[DFT (LDA)] ordered PdSn0.5Ge0.5 (No. 31): E_f = -0.54 eV per atom